Q: What does DD-PBE0 on HSE06 geometries give for the Cr_B defect in c-boron nitride (charge -1, spin 2, about Cs symmetry, nucleus: B with 4 N at 1.51 to 1.58 Å, 2.61 Å from the atom with the most spin, mean of 2 alike)?
A: The isotropic hyperfine parameter a for ¹¹B is 4.48 MHz, the A_dip(¹¹B) (A∥ = A_iso + 2A_dip) is 1.17 MHz, the e²qQ/h for ¹¹B is -0.47 MHz and the atomic spin population (Voronoi partitioning) is 0.024 electrons.